DFT results

crystal & space group & case & method & remark & result \\
\hline
Ta$_{3}$W$_{3}$Mo$_{2}$ & Amm2, no. 38 & titanium on the tantalum site (Ti$_{\mathrm{Ta}}$) (next to 2 Mo, 2 Ta and 4 W), on 1 of 12 sublattice sites & r2SCAN+SOC & - & average DOS within approximately ±0.4 eV of the Fermi level 0.633 states/eV per atom \\
Ag$_{2}$HgSiOTeSe$_{2}$ & Cm, no. 8 & - & BEEF-vdW & doubtful: the gap is so narrow that the bands may be inverted & hole conductivity effective mass (directional harmonic mean) 0.669 mₑ \\
BaMgAuGa$_{2}$ (100) surface & Imm2, no. 44 & 11.1 Å thick & HSE06 & - & theoretical electronic band gap 0.0 eV \\
chalcopyrite MgGeP$_{2}$ & - & niobium on the germanium site (Nb$_{\mathrm{Ge}}$), on 1 of 8 sublattice sites & PET-OMat-S+D3(BJ) (machine-learned potential) & - & substitution energy 0.6 eV \\